Computed values

crystal; case; theory; remark; result
a single W adatom on Pt(111); unreacted with the surface; r²SCAN+rVV10; "this method missed its lab check; the program warned about an electronic state"; binding energy against the free atom (positive if bound) 6.37 eV
Li + Cd system (two neutral atoms in free space); lowest potential curve found, separated-atom asymptote set to zero; scalar-relativistic r²SCAN; not checked against measurements; "interaction energy (0.1 Å apart) 9665.1 eV; interaction energy (0.125 Å apart) 6659.3 eV; interaction energy (0.15 Å apart) 4837.7 eV; interaction energy (0.2 Å apart) 2866.8 eV; interaction energy (0.25 Å apart) 1854.8 eV; interaction energy (0.3 Å apart) 1239.9 eV"
fragmentation of an isolated SeCl(NCO) molecule into SeCl⁻ and NCO upon electron attachment; -; ωB97M-V//ωB97X-D3(BJ); not checked against measurements; thermochemical threshold energy at 0 K 0.04 eV
InGaZnO4 (amorphous); "O atom (neighbours Ga at 1.87 Å (which has 4 O), Zn at 2.09 Å (3 O), In at 2.09 Å (6 O); 3.26 Å from the defect) at an O vacancy (charge 0; the missing O was bonded to 2 Ga and 1 Zn; nearest metals Ga at 2.3 Å, Zn at 2.7 Å, Ga at 3.1 Å, Ga at 3.2 Å and Zn at 3.5 Å)"; r²SCAN with a full core hole; "such values missed their lab check; a learned potential made the glass; includes a lasting rearrangement of the glass"; "shift of the onset of the O K-edge absorption (relative to the same atom without the defect) -0.87 eV; shift of the centroid of the O K-edge absorption (relative to the same atom without the defect) -0.09 eV"
amorphous Si3N4 with 4.3 NH2 and 4.3 NH per 100 Å² of surface; "Mo(CO)6 adsorbed on a full inhibitor layer of hexafluoroacetylacetone (enol) (bound by Hhfac + NH2* → C5HO2F6* + NH3; 1.7 per nm²), slab cell with a surface area of 1.16 nm²"; transition-state theory on HSE06-D3(BJ)//r²SCAN+rVV10; "not checked against measurements; one patch of a glass that a learned potential made; the slab has a lower form; with estimated vibrations"; log10 of the rate constant of molecular desorption in s⁻¹ (150 °C) 12.9
In2O3 (amorphous); "H atom (neighbours In at 1.80 Å (which has 4 O), In at 2.25 Å (5 O); nearest O at 2.59 and 2.62 Å) at an O vacancy holding two H (charge +2; as one H on metal and a hydroxyl; the missing O was bonded to 4 In; nearest metals In at 2.0 Å, In at 2.3 Å, In at 2.4 Å, In at 3.0 Å and In at 3.7 Å)"; DFT (r2SCAN); "such values missed their lab check, which had only other elements; a learned potential made the glass"; "quadrupole coupling C_Q of ²H 0.042 MHz; field-gradient asymmetry η 0.29"
bare Ru(0001) slab; "reaction BuCN → C5H8N* + H* (by C-H scission; BuCN = pentanenitrile), slab cell with a surface area of 1.01 nm²"; r²SCAN+rVV10; -; "C-H distance at the transition state (a bond that the reaction breaks) 1.60 Å; lower bound on the transition state's imaginary frequency 930 cm-1; zero-point correction to the transition-state energy (relative to the separated reactants) -0.21 eV"
t-ZrO2 (space group P42/nmc) co-doped with 3.12% Al and 3.12% Ga on cation sites plus 1.56% compensating V_O per O site; fully relaxed, single Zr30AlGaO63 SQS; DFT (PBEsol); not checked against measurements; computed band gap (counting any defect levels) 3.96 eV